{"compound": "orthorhombic TiSeS", "space_group": "Imma", "method": "DFT-PBE", "density of electronic states g(E) within roughly 0.4 eV on either side of the Fermi level [states/eV per atom]": 0.257}
{"compound": "monoclinic TiHfSi₃Ge", "space_group": "Cm", "method": "revTPSS", "density of electronic states g(E) within roughly 0.4 eV on either side of the Fermi level [states/eV per atom]": 0.309}